Calculated properties

Q: What does PBEsol give for SrLaAg2Si2 (P-3m1)?
A: The energy of formation is -0.49 eV/atom.